DFT results

PW6B95-D3(BJ)//ωB97X-D3(BJ) gives the protolytic elimination of HCl from SnCl2 + PH3 to form Sn(PH2)Cl in the gas phase a ΔHr(T = 298 K) of 92.3 kJ/mol.